Simulation summary

aqueous [Co(NH₃)₄(H₂O)₂]²⁺ ion, oct., spin mult. 4 by ωB97M-V/SMD//B3LYP-D4 with no outer waters => WBI(Co–NH3) 0.20, lowest Co–H2O bond order (Wiberg) 0.12, largest Wiberg index between cobalt and any aqua ligand 0.13